DFT results

vdW-DF2 predicts that CoMn in Pm-3m, cubic has a DOS near E<sub>F</sub> (about ±0.4 eV) of 0.924 states/eV per atom, a spin polarization ratio near the Fermi energy of 71.37 %, a max. Γ phonon freq. (computed cell) of 278.0 1/cm and a largest local magnetic moment (spin contribution) of 2.860 μ_B.

DFT-r2SCAN gives Tl3In5S4 in P3m1 a DOS near E<sub>F</sub> (about ±0.4 eV) of 0.188 states/eV per atom, a max. Γ phonon freq. (computed cell) of 212.6 1/cm and an energy of mixing ΔE<sub>mix</sub> (reference states: In<sub>2</sub>S and Tl<sub>2</sub>S, both in space group P-3m1) of -8.213 meV per atom.